Computed values

crystal, system, method, remark, result
"Si(100)-(2×1), with one H on each dimer atom, carrying the product of Si-H* + MoO2Cl2 → Si-MoO2Cl* + HCl (with one of its O inserted into a bond of the surface)", "reaction MoOCl(μ-O)* + H2 → MoHCl(OH)(μ-O)*, lateral cell area 1.18 nm², under 10 Pa of gas", transition-state theory on rev-vdW-DF2//r²SCAN+rVV10, not checked against measurements; a barrierless path may exist; a spin crossing wasn't calculated; its electronic state is in doubt; the path was followed in a higher electronic state; the precursor's own reaction is doubtful, Arrhenius activation energy of the reaction from the adsorbed state (250 °C) 1.14 eV; log10 of the rate constant of the reaction from the adsorbed state in s⁻¹ (250 °C) 2.2
Si0.5Ge0.5(100)(2×1) at 1 ML Cl coverage (one Cl on each dimer atom), "reaction GeCl4 → GeCl3* + Cl* (opening one of the surface's Si-Ge bonds), lateral cell area 1.22 nm², under 10 Pa of gas", transition-state theory on HSE06-D3(BJ)//r²SCAN+rVV10, r2SCAN+rVV10 missed its lab check on sticking probabilities; a lower path may exist; one random arrangement of the alloy, "Arrhenius activation energy of the reaction from the adsorbed state (250 °C) 2.89 eV; log10 of the rate constant of the reaction from the adsorbed state in s⁻¹ (250 °C) -15.5; log10 of the reverse rate constant in s⁻¹ (250 °C) -4.7; log10 of the forward rate per site in s⁻¹, ignoring the reverse reaction (250 °C) -24.5"
a-MoO3 surface (4.1 OH nm⁻²) representing the native oxide of molybdenum, "reaction Ru(EtCp)2 → C14H17Ru* + H* (by C-H scission; Ru(EtCp)2 = bis(ethylcyclopentadienyl)ruthenium) at a full inhibitor layer of bis(dimethylamino)dimethylsilane (bound by SiMe2(NMe2)2 + H* → SiC4H12N* + C2H7N; 2.0 per nm²), lateral cell area 1.46 nm², under 10 Pa of gas", transition-state theory on optB88-vdW//r²SCAN+rVV10, "not checked against measurements; a structure isn't fully relaxed; from a constrained structure, not a true saddle; one patch of a glass that a learned potential made; with estimated vibrations", "Arrhenius activation energy of the reaction from the adsorbed state (250 °C) 1.79 eV; log10 of the rate constant of the reaction from the adsorbed state in s⁻¹ (250 °C) -3.6; log10 of the forward rate per site in s⁻¹, ignoring the reverse reaction (250 °C) -9.2"
bare a-HfO2, "reaction [C6H5N]H* + Ru(EtCp)2 → [C6H5N]Ru(EtCp)* + EtCpH (Ru(EtCp)2 = bis(ethylcyclopentadienyl)ruthenium) at a full inhibitor layer of aniline (bound by aniline → C6H6N* + H*; 1.7 per nm²), lateral cell area 1.19 nm², under 10 Pa of gas", transition-state theory on ωB97M-V//r²SCAN+rVV10, not checked against measurements; crowded by its periodic images; one patch of a glass that a learned potential made; with estimated vibrations, Arrhenius activation energy of the reaction from the adsorbed state (250 °C) 3.85 eV; log10 of the rate constant of the reaction from the adsorbed state in s⁻¹ (250 °C) -23.2
bare copper(111), "reaction Ru(PhEt)(Et-chd) → Ru(Et-chd)* + PhEt* (Ru(PhEt)(Et-chd) = (1-ethyl-1,4-cyclohexadiene)(ethylbenzene)ruthenium) at a full inhibitor layer of butanethiol (bound by BuSH → C4H9S* + ½ H2; 6.1 per nm²), lateral cell area 1.48 nm², under 10 Pa of gas", transition-state theory on r²SCAN+rVV10, "not checked against measurements; a surface atom is drawn up, over an unknown barrier; from a constrained structure, not a true saddle; its electronic state is in doubt; the top may be a constrained point on the way into the layer; with estimated vibrations", Arrhenius activation energy of the reaction from the adsorbed state (250 °C) 3.96 eV; log10 of the prefactor of the reaction from the adsorbed state in s⁻¹ (250 °C) 15.9; log10 of the rate constant of the reaction from the adsorbed state in s⁻¹ (250 °C) -22.3; log10 of the reaction probability per collision (250 °C) -36.8
clean TiN(100) surface, "reaction MoO2Cl2 → MoO2Cl* + Cl* at a full inhibitor layer of iodoethane (bound by EtI → C2H5* + I*; 1.7 per nm²), lateral cell area 1.78 nm², under 10 Pa of gas", transition-state theory on r²SCAN+rVV10, not checked against measurements; with estimated vibrations, "Arrhenius activation energy of the reaction from the adsorbed state (400 °C) 0.49 eV; log10 of the prefactor of the reaction from the adsorbed state in s⁻¹ (400 °C) 13.2; log10 of the rate constant of the reaction from the adsorbed state in s⁻¹ (400 °C) 9.6; log10 of the reverse rate constant in s⁻¹ (400 °C) 10.1; log10 of the forward rate per site in s⁻¹, ignoring the reverse reaction (400 °C) 4.2"
a-Al2O3 slab with 7.2 surface OH per nm², "reaction O-H* + MoCl5 → O-MoCl4* + HCl at a full inhibitor layer of phenylphosphonic acid (bound by PhPO3H2 + OH* → PC6H6O3* + H2O; 3.6 per nm²), less one molecule per cell,, lateral cell area 1.11 nm², under 10 Pa of gas", transition-state theory on HSE06-D3(BJ)//r²SCAN+rVV10, not checked against measurements; one patch of a glass that a learned potential made; the slab has a lower form; with estimated vibrations, Arrhenius activation energy of the reaction from the adsorbed state (400 °C) 1.36 eV; log10 of the rate constant of the reaction from the adsorbed state in s⁻¹ (400 °C) 3.0; log10 of the reverse rate constant in s⁻¹ (400 °C) 11.4; log10 of the reaction probability per collision (400 °C) -6.8
(0001) face of ruthenium with atomic oxygen adsorbed in one of every four hcp hollows (2×2 periodicity), "reaction Ru(tmm)(CO)3 → C7H5O3Ru* + H* (by C-H scission, on the surface's metal atoms; Ru(tmm)(CO)3 = tricarbonyl(trimethylenemethane)ruthenium) at a full inhibitor layer of (dimethylamino)trimethylsilane (bound by SiMe3(NMe2) → SiC3H9* + C2H6N*; 1.1 per nm²), lateral cell area 1.76 nm², under 10 Pa of gas", transition-state theory on r²SCAN+rVV10, "not checked against measurements; the inhibitors move aside, over an unknown barrier; with estimated vibrations", Arrhenius activation energy of the reaction from the adsorbed state (250 °C) 0.69 eV; log10 of the prefactor of the reaction from the adsorbed state in s⁻¹ (250 °C) 14.2; log10 of the rate constant of the reaction from the adsorbed state in s⁻¹ (250 °C) 7.5; log10 of the reaction probability per collision (250 °C) 0.0
"clean c-TaN(100), distorted", "reaction MoCl5 → MoCl4* + Cl* at a full inhibitor layer of butylphosphonic acid (bound by BuPO3H2 → PC4H10O3* + ½ H2; 5.2 per nm²), less one molecule per cell,, lateral cell area 1.54 nm², under 10 Pa of gas", transition-state theory on rev-vdW-DF2//r²SCAN+rVV10, "not checked against measurements; each molecule is taken to wait as the bound ion; from a constrained structure, not a true saddle; the adsorbed precursor is ionized, so this holds only at about one per cell; the ideal slab's distortion is peculiar to this cell; the reference layer relaxed to a lower form; the top may be a constrained point on the way into the layer; with estimated vibrations", Arrhenius activation energy of the reaction from the adsorbed state (400 °C) 1.37 eV; log10 of the rate constant of the reaction from the adsorbed state in s⁻¹ (400 °C) 0.2
"O-MoOCl3*-bearing amorphous WO3 surface (4.1 OH per nm², representing native WOx) formed by O-H* + MoOCl4 → O-MoOCl3* + HCl", "reaction MoOCl3* + H2 → MoHOCl2* + HCl, lateral cell area 1.46 nm², under 10 Pa of gas", transition-state theory on ωB97M-V//r²SCAN+rVV10, not checked against measurements; one patch of a glass that a learned potential made; the precursor's own reaction is doubtful; the reference surface relaxed to a lower form, Arrhenius activation energy of the reaction from the adsorbed state (250 °C) 1.25 eV; log10 of the rate constant of the reaction from the adsorbed state in s⁻¹ (250 °C) -1.8; log10 of the reverse rate constant in s⁻¹ (250 °C) 4.2; Arrhenius activation energy of desorption of the gaseous product (250 °C) 0.22 eV; log10 of the rate constant of desorption of the gaseous product in s⁻¹ (250 °C) 12.3; log10 of the reaction probability per collision (250 °C) -14.4
bare platinum(111), "reaction Ru(tmm)(CO)3 → C7H5O3Ru* + H* (by C-H scission; Ru(tmm)(CO)3 = tricarbonyl(trimethylenemethane)ruthenium) at a full inhibitor layer of 3-hexyne (bound by hexyne → C6H9* + ½ H2; 3.0 per nm²), less one molecule per cell,, lateral cell area 1.67 nm², under 10 Pa of gas", transition-state theory on r²SCAN+rVV10, not checked against measurements; with estimated vibrations, Arrhenius activation energy of the reaction from the adsorbed state (250 °C) 0.46 eV; log10 of the prefactor of the reaction from the adsorbed state in s⁻¹ (250 °C) 13.1; log10 of the rate constant of the reaction from the adsorbed state in s⁻¹ (250 °C) 8.6; log10 of the reverse rate constant in s⁻¹ (250 °C) 8.7; log10 of the reaction probability per collision (250 °C) -3.7
(101) surface of α-cristobalite SiO2 with 4.9 Si–H bonds per nm², "reaction Si-H* + RuCp2 → Si-Ru(C5H5)* + CpH (RuCp2 = bis(cyclopentadienyl)ruthenium), lateral cell area 1.63 nm², under 10 Pa of gas", transition-state theory on optB88-vdW//r²SCAN+rVV10, r2SCAN+rVV10 missed its lab check on sticking probabilities, Arrhenius activation energy of the reaction from the adsorbed state (250 °C) 2.21 eV; log10 of the rate constant of the reaction from the adsorbed state in s⁻¹ (250 °C) -7.8; log10 of the reverse rate constant in s⁻¹ (250 °C) 11.8; log10 of the reaction probability per collision (250 °C) -20.6
"wurtzite CoO(0001) with 5.7 bridging OH per nm² (a model of cobalt's native oxide), carrying the product of Ru(dmbd)(CO)3 → Ru(dmbd)(CO)2* + CO", "reaction Ru(dmbd)(CO)2* + H2 → Ru(dmbd)(CO)2(H2) (which leaves the surface), lateral cell area 1.40 nm², under 10 Pa of gas", transition-state theory on optB88-vdW//r²SCAN+rVV10, not checked against measurements; this method nearly closes the oxide's gap, Arrhenius activation energy of the reaction from the adsorbed state (250 °C) 1.07 eV; log10 of the rate constant of the reaction from the adsorbed state in s⁻¹ (250 °C) 1.2; log10 of the reaction probability per collision (250 °C) -11.9
"a-Ta2O5/O-Ru(EtCp)* with 4.7 OH nm⁻², formed via O-H* + Ru(EtCp)(dmpd) → O-Ru(EtCp)* + Hdmpd", "reaction Ru(EtCp)* + H2 → RuH(EtCp)* + H* (with that H on an atom that held the fragment), lateral cell area 1.27 nm², under 10 Pa of gas", transition-state theory on r²SCAN+rVV10, not checked against measurements; a bond of the adsorbed molecule is much longer than in the gas; one patch of a glass that a learned potential made; the precursor's own reaction is doubtful; the slab has a lower form, "Arrhenius activation energy of the reaction from the adsorbed state (250 °C) 1.16 eV; log10 of the prefactor of the reaction from the adsorbed state in s⁻¹ (250 °C) 13.0; log10 of the rate constant of the reaction from the adsorbed state in s⁻¹ (250 °C) 1.8; log10 of the forward rate per site in s⁻¹, ignoring the reverse reaction (250 °C) -4.5"
bare tungsten(110), "reaction C7H18NSi* + H2O → SiMe3(NEt2) + OH* at a full inhibitor layer of (diethylamino)trimethylsilane (bound by SiMe3(NEt2) → SiC7H18N* + ½ H2; 2.0 per nm²), lateral cell area 1.48 nm², under 10 Pa of gas", transition-state theory on rev-vdW-DF2//r²SCAN+rVV10, r2SCAN+rVV10 missed its lab check on layers' densities and losses, Arrhenius activation energy of the reaction from the adsorbed state (250 °C) 0.95 eV; log10 of the rate constant of the reaction from the adsorbed state in s⁻¹ (250 °C) 3.9; log10 of the reverse rate constant in s⁻¹ (250 °C) -4.4; Arrhenius activation energy of desorption of the gaseous product (250 °C) 0.66 eV; log10 of the rate constant of desorption of the gaseous product in s⁻¹ (250 °C) 11.7; log10 of the reaction probability per collision (250 °C) -10.6
"bare tetragonal W2N(001), of the β-Mo2N type", "reaction HfCl4 → HfCl3* + Cl* at a full inhibitor layer of (dimethylamino)trimethylsilane (bound by SiMe3(NMe2) → SiC5H14N* + ½ H2; 2.0 per nm²), less one molecule per cell,, 1.46 nm² cell, gas at 10 Pa", transition-state theory on rev-vdW-DF2//r²SCAN+rVV10, not checked against measurements; its electronic state is in doubt; the slab has a lower form; with estimated vibrations, "Arrhenius activation energy of the reaction from the adsorbed state (250 °C) 0.40 eV; log10 of the rate constant of the reaction from the adsorbed state in s⁻¹ (250 °C) 9.3; log10 of the reverse rate constant in s⁻¹ (250 °C) 11.6; log10 of the forward rate per site in s⁻¹, ignoring the reverse reaction (250 °C) 4.1"
bare molybdenum(110), "reaction CHO2* + H2 → HCOOH + H* at a full inhibitor layer of HCOOH (bound by HCOOH → CHO2* + ½ H2; 7.2 per nm²), lateral cell area 1.54 nm², under 10 Pa of gas", transition-state theory on r²SCAN+rVV10, this method missed its lab check on layers' densities and losses; a lower path may exist; the saddle may be that of another motion, Arrhenius activation energy of the reaction from the adsorbed state (250 °C) 1.50 eV; log10 of the prefactor of the reaction from the adsorbed state in s⁻¹ (250 °C) 11.3; log10 of the rate constant of the reaction from the adsorbed state in s⁻¹ (250 °C) -3.1; log10 of the reverse rate constant in s⁻¹ (250 °C) 4.5; log10 of the reaction probability per collision (250 °C) -16.2
β-Si3N4(0001) slab with coverages of 6.0 nm⁻² for Si-H and 6.0 nm⁻² for NH, "reaction N-H* + Hf(NMe2)4 → N-Hf(NMe2)3* + HNMe2 (Hf(NMe2)4 = tetrakis(dimethylamido)hafnium), lateral cell area 1.50 nm², under 10 Pa of gas", transition-state theory on optB88-vdW//r²SCAN+rVV10, r2SCAN+rVV10 missed its lab check on sticking probabilities, Arrhenius activation energy of the reaction from the adsorbed state (250 °C) 1.12 eV; log10 of the rate constant of the reaction from the adsorbed state in s⁻¹ (250 °C) -0.8; log10 of the reverse rate constant in s⁻¹ (250 °C) 12.7; log10 of the reaction probability per collision (250 °C) -13.5